MACE-MPA-0 (machine-learned potential) gives Ta2MoNi in #123 a single-crystal elastic constant C44 of 48.48 GPa, a Voigt-Reuss-Hill Poisson ratio ν_VRH of 0.345, a longitudinal sound speed in the polycrystalline material of 4.445 km s⁻¹, a polycrystalline transverse sound velocity of 2.162 km s⁻¹ and a Debye temperature from elastic constants of 288.6 K.